DFT results

We ran HISS on O interstitial defect in amorphous InGaZnO4 (at a site where it rests at charge 0 as a peroxide ion, with O bonded to Ga at 1.91 Å, In at 2.13 Å, and O bonded to In at 2.19 Å, In at 2.33 Å, Fermi level at the conduction band minimum, against ½O2) (remark: a learned potential made the glass; not checked against measurements, and a related check on crystals missed; a single hole may be bound too weakly; one site in one model) and found that its charged-state formation energy (q = -1) is -0.17 eV.